Calculated properties

compound; symmetry; case; functional; remark; result
CaRuIn; Pnma; -; r²SCAN+rVV10; -; electronic DOS in a window of about ±0.4 eV centered on the Fermi energy 0.797 states/eV per atom
GaPt2S3; Cm; -; PBEsol; -; electronic DOS in a window of about ±0.4 eV centered on the Fermi energy 0.323 states/eV per atom
VSe5; Cmcm; non-spin-polarized; r²SCAN-L; doubtful; electronic DOS in a window of about ±0.4 eV centered on the Fermi energy 0.479 states/eV per atom
SnNb3S5Se3; P3m1; at 2 GPa; vdW-DF2; -; electronic DOS in a window of about ±0.4 eV centered on the Fermi energy 0.518 states/eV per atom
NiV; P4/mmm; -; TM; -; electronic DOS in a window of about ±0.4 eV centered on the Fermi energy 0.939 states/eV per atom
C12H8N2Te4; P-1; biaxial ε∥ = +2%, (001) plane; MS0; -; electronic DOS in a window of about ±0.4 eV centered on the Fermi energy 0.079 states/eV per atom
HfTaNb2S8; C2/m; +3% biaxial strain in the (100) plane; HSE06+D3(BJ); -; electronic DOS in a window of about ±0.4 eV centered on the Fermi energy 0.329 states/eV per atom
CuBaTeO6; P-31c; -; r2SCAN; -; "electronic DOS in a window of about ±0.4 eV centered on the Fermi energy 0.467 states/eV per atom; energy relative to the P312 ordering -0.755 meV per atom"
Zn2Fe5Si; Cmmm; -; PBEsol; not the ground state; "electronic DOS in a window of about ±0.4 eV centered on the Fermi energy 0.950 states/eV per atom; DOS spin polarization near EF -13.09 %; highest spin moment of any atom 2.080 μB"
AuScHg; Cmcm; -; HISS; -; "electronic DOS in a window of about ±0.4 eV centered on the Fermi energy 0.400 states/eV per atom; total energy with respect to the P-62m structure -11.45 meV per atom"
Ti3GeN2; P63/mmc; -2.25% biaxial strain in the (11-20) plane; MS0; -; electronic DOS in a window of about ±0.4 eV centered on the Fermi energy 0.427 states/eV per atom
ordered Ga2Si0.75Ge0.25O; C2; biaxial ε∥ = +1.5%, (100) plane; PBEsol; -; "electronic DOS in a window of about ±0.4 eV centered on the Fermi energy 0.109 states/eV per atom; E(ε) − E(0) 3.609 meV per atom; average in-plane stress (σxx + σyy)/2 (tensile > 0) 2.371 GPa"